Relaxed structures from a DFT study of a free-standing (001) film of 6 cation layers cut from polar orthorhombic (Pca21) HfO2; polar axis c, with 2 HCl taken up on each face per 26 Å² cell, faces named by its polarization as cut

They can include metastable forms, forms that only their symmetry keeps from distorting, and reference structures, such as a clean host or a free molecule. Many lattices were held, and may come from another functional. Learned potentials proposed many of the starting structures, and made any amorphous part.

A film (4 Cl, 4 H, 12 Hf and 24 O atoms), relaxed in r2SCAN+rVV10:
44
Lattice="5.0147 0 0 0 5.2247 0 0 0 30.9" pbc="T T F"
Cl 4.174 2.942 6.986
Cl 1.667 4.896 6.985
H 4.064 0.32 7.606
H 1.556 2.292 7.606
O 4.235 0.518 8.538
O 1.728 2.094 8.538
Hf 1.238 0.164 9.285
Hf 3.745 2.448 9.285
O 0.011 3.933 10.216
O 2.519 3.904 10.216
O 0.015 1.329 10.66
O 2.523 1.284 10.66
Hf 1.261 2.785 11.592
Hf 3.768 5.052 11.592
O 4.42 3.283 12.558
O 1.912 4.554 12.558
O 4.413 0.671 13.325
O 1.905 1.941 13.325
Hf 1.249 0.174 14.287
Hf 3.757 2.439 14.287
O 2.504 3.851 15.238
O 5.012 3.987 15.238
O 2.504 1.238 15.662
O 5.011 1.374 15.662
Hf 1.25 2.786 16.614
Hf 3.757 5.051 16.614
O 4.413 3.284 17.575
O 1.906 4.554 17.575
O 4.42 0.671 18.343
O 1.912 1.942 18.343
Hf 1.261 0.173 19.308
Hf 3.769 2.44 19.308
O 0.016 3.941 20.24
O 2.523 3.896 20.24
O 0.012 1.321 20.684
O 2.519 1.292 20.684
Hf 1.238 2.777 21.615
Hf 3.746 5.061 21.615
O 4.236 3.131 22.362
O 1.728 4.707 22.362
H 4.064 2.933 23.294
H 1.557 4.905 23.294
Cl 4.175 0.33 23.914
Cl 1.667 2.283 23.915
